Simulation summary

[HSE06@PBE] KAgAlF₅ [Pmmm]: calculated band gap = 5.27 eV
[r2SCAN] scheelite-type SrMoO4 [I41/a], (001) surface, 12.2 Å film: calculated band gap = 4.09 eV
[PBE] ZnAl₂O₄ spinel: calculated band gap = 3.84 eV
[HSE06] InAlO3 [R3c]: calculated band gap = 4.13 eV